{"formula": "amorphous Al2O3 surface bearing 7.2 OH groups per nm²", "case": "reaction [C3H4F3S]* + MoCl5 → Cl* + [C3H4F3S]MoCl4 at a full inhibitor layer of CF3C2H4SH (bound by CF3C2H4SH + OH* → C3H4SF3* + H2O; 2.7 per nm²), less one molecule per cell,, in-plane cell area 1.11 nm²", "xc": "rev-vdW-DF2//r²SCAN+rVV10", "remark": "not checked against measurements; from a constrained structure, not a true saddle; one patch of a glass that a learned potential made; the products lie above the transition state; the slab has a lower form", "transition-state energy referenced to the reactants at infinite separation [eV]": -1.23}
{"formula": "clean (110) surface of tungsten", "case": "reaction Mo(NMe2)4 → Mo(NMe2)3* + NMe2* (Mo(NMe2)4 = tetrakis(dimethylamido)molybdenum) at a full inhibitor layer of bis(dimethylamino)dimethylsilane (bound by SiMe2(NMe2)2 → SiC4H12N* + C2H6N*; 1.3 per nm²), in-plane cell area 1.48 nm²", "xc": "optB88-vdW//r²SCAN+rVV10", "remark": "not checked against measurements; the inhibitors move aside, over an unknown barrier", "transition-state energy referenced to the reactants at infinite separation [eV]": 1.74, "activation energy from the adsorbed state [eV]": 2.58, "change in transition-state energy due to the inhibitor (inhibited − uninhibited, most favorable site on each) [eV]": 5.91}